compound & system & functional & remark & mean Br-Zr ICOHP (added Br bonded to 1 Zr) [eV] & mean Br-Zr bond order ICOBI (added Br bonded to 1 Zr) \\
\hline
initially bare ZrO₂(1̄11) (monoclinic phase) + 6.8 HBr/nm² adsorbed & surface unit cell of 1.33 nm² & r2SCAN+rVV10 & a rebuilt layer, which a real surface needn't reach; from a provisional projection & -2.99 & 0.57 \\